First-principles data

Formula, Case, Functional, Remark, Ground-state Bader charge of Al [e], "Bader atomic charge q(Al) in the core-hole final state, hole charge counted [e]"
clean α-Al2O3(0001) surface, "surface Al atom (bonded to 5 O; 1.5 Å below the adsorbate-free surface's top heavy atom) beside reacted SiMe3(OMe) (split into C3H9OSi (on Al and O) and CH3 (on Al)), coverage 0.73 per nm²", r2SCAN on r2SCAN+rVV10 geometries, other products may be lower, 2.50, 2.95